Q: What does DFT (LDA) give for a 2D form of WNbS$_2$Se$_2$ (space group Cm, no. 8) (layer count 4)?
A: The DOS near E$_F$ (about ±0.2 eV) is 0.541 states/eV per atom.

Q: What does WC give for the (111) face of Cu$_3$Pt (space group Pm-3m, no. 221) (6.5 Å thick film) (remark: doubtful)?
A: The DOS near E$_F$ (about ±0.2 eV) is 0.415 states/eV per atom.

Q: What does DFT-PBE give for W$_2$Ta (space group Fmmm, no. 69)?
A: The DOS near E$_F$ (about ±0.2 eV) is 0.463 states/eV per atom and the average electron speed at the Fermi level is 7.516 10⁵ m/s.

Task: estimate the PW91 result for CsCl-type ZnLa (space group Pm-3m, no. 221).
Answer: DOS near E$_F$ (about ±0.2 eV) 1.072 states/eV per atom and average electron speed at the Fermi level 4.037 10⁵ m/s

Q: What does WC give for niobium stannide (space group Pm-3m, no. 221) (remark: doubtful: the k-mesh, or the interpolation on it, may be too coarse)?
A: The DOS near E$_F$ (about ±0.2 eV) is 0.994 states/eV per atom.

Task: estimate the WC result for Zr3Al (space group P63/mmc).
Answer: DOS near E$_F$ (about ±0.2 eV) 0.844 states/eV per atom

Q: What does DFT-PBEsol give for the (010) face of NiFe$_5$ (space group Cmmm, no. 65) (5.9 Å thick film)?
A: The DOS near E$_F$ (about ±0.2 eV) is 0.974 states/eV per atom, the near-E$_F$ spin polarization is -31.80 % and the largest local magnetic moment (spin contribution) is 2.724 μB.

Task: estimate the DFT-PBEsol result for the (0001) face of Cu$_9$Au$_2$Pt (space group P-3m1, no. 164) (19.2 Å thick film) (remark: doubtful).
Answer: DOS near E$_F$ (about ±0.2 eV) 0.349 states/eV per atom

Q: What does DFT (LDA) give for the (010) face of MoWSi$_4$ (space group Cmmm, no. 65) (15.8 Å thick film)?
A: The DOS near E$_F$ (about ±0.2 eV) is 0.336 states/eV per atom.

Q: What does vdW-DF-cx give for a 2D form of CrSeTe (space group P3m1, no. 156) (layer count 2)?
A: The DOS near E$_F$ (about ±0.2 eV) is 0.522 states/eV per atom, the near-E$_F$ spin polarization is 64.19 % and the largest local magnetic moment (spin contribution) is 2.610 μB.

Q: What does DFT-PBE give for a (10-10) film of FeSi (about 7 Å thick)?
A: The DOS near E$_F$ (about ±0.2 eV) is 0.903 states/eV per atom, the near-E$_F$ spin polarization is -29.93 % and the largest local magnetic moment (spin contribution) is 1.090 μB.

Q: What does optB88-vdW give for a thin film exposing the (001) face of Hf$_3$C$_2$N (ca. 14 Å thick, outermost carbon exchanged for silicon)?
A: The DOS near E$_F$ (about ±0.2 eV) is 0.545 states/eV per atom.

Task: estimate the DFT (r2SCAN) result for the (001) surface of ZrB12 (space group Fm-3m) (3.7 Å film).
Answer: DOS near E$_F$ (about ±0.2 eV) 0.414 states/eV per atom

Q: What does DFT (r2SCAN) give for Ru$_2$NbTi (space group P4/mmm, no. 123)?
A: The DOS near E$_F$ (about ±0.2 eV) is 0.670 states/eV per atom and the average electron speed at the Fermi level is 3.820 10⁵ m/s.

Q: What does DFT-PBE give for the (11-20) face of molybdenum phosphide (space group P-6m2, no. 187) (11.3 Å thick film)?
A: The DOS near E$_F$ (about ±0.2 eV) is 0.719 states/eV per atom.

Task: estimate the WC result for RuCoAl2 (space group P4/mmm).
Answer: DOS near E$_F$ (about ±0.2 eV) 0.558 states/eV per atom and average electron speed at the Fermi level 3.907 10⁵ m/s

Q: What does DFT (LDA) give for the (001) face of MoSi2-type ZnTi$_2$ (space group I4/mmm, no. 139) (21.4 Å thick film)?
A: The DOS near E$_F$ (about ±0.2 eV) is 1.205 states/eV per atom.

Task: estimate the DFT-PBEsol result for NbTaAsP (space group Imm2, no. 44).
Answer: DOS near E$_F$ (about ±0.2 eV) 0.162 states/eV per atom, polycrystalline shear modulus in the Voigt-Reuss-Hill approximation 110.2 GPa and VRH-averaged elastic modulus E 278.5 GPa

Task: estimate the DFT (LDA) result for the (0001) face of C40 niobium disilicide (6.6 Å thick film).
Answer: DOS near E$_F$ (about ±0.2 eV) 0.923 states/eV per atom

Task: estimate the DFT-PBE result for In$_2$Cu (space group C2/m, no. 12).
Answer: DOS near E$_F$ (about ±0.2 eV) 0.332 states/eV per atom and average electron speed at the Fermi level 10.71 10⁵ m/s

Q: What does DFT-PBE give for AuPdSn2 (space group P-3m1)?
A: The DOS near E$_F$ (about ±0.2 eV) is 0.387 states/eV per atom and the average electron speed at the Fermi level is 8.967 10⁵ m/s.

Q: What does DFT-PBE give for a (110) film of Ca (about 14 Å thick, with Mg for the outermost Ca)?
A: The DOS near E$_F$ (about ±0.2 eV) is 1.074 states/eV per atom.

Task: estimate the PW91 result for the (11-20) surface of WC-type NbN (space group P-6m2) (8.9 Å film).
Answer: DOS near E$_F$ (about ±0.2 eV) 0.557 states/eV per atom

Q: What does optB88-vdW give for the (100) face of D022 niobium trialuminide (space group I4/mmm, no. 139) (7.6 Å thick film)?
A: The DOS near E$_F$ (about ±0.2 eV) is 0.626 states/eV per atom.